Computed values

Formula & Space group & Method & r2SCAN high-frequency relative permittivity \\
\hline
rhombohedral Ba2PbThO6 & No. 148 & DFT (r2SCAN) & 4.55 \\